DFT results

crystal, method, remark, thermodynamic threshold (T = 0 K) [eV]
gas-phase dissociative electron attachment e⁻ + Co(EtCp)F → CoF⁻ + EtCp, r²SCAN-D4//ωB97X-D3(BJ), not checked against measurements, 2.00